First-principles data

| crystal | case | method | remark | result |
|---|---|---|---|---|
| La-doped wurtzite Al0.75Sc0.25N with La on 8.33% of cation sites | stress-free, one quasi-random Al32Sc12La4N48 cell | HSE06 on r2SCAN+rVV10 geometries | this method missed its lab check | computed band gap (counting any defect levels) 3.77 eV |
| hydroxylated monoclinic ZrO2(-111), with 4.5 bridging OH per nm² | reaction C6H6N* + H2 → aniline + H* at a full inhibitor layer of aniline (bound by aniline + OH* → C6H6N* + H2O; 2.3 per nm²), 1.33 nm² cell, gas at 10 Pa | transition-state theory on ωB97M-V//r2SCAN+rVV10 | r2SCAN+rVV10 missed its lab check on layers' densities and losses; with estimated vibrations | log10 of the rate constant of the reaction from the adsorbed state in s⁻¹ (250 °C) 0.9 |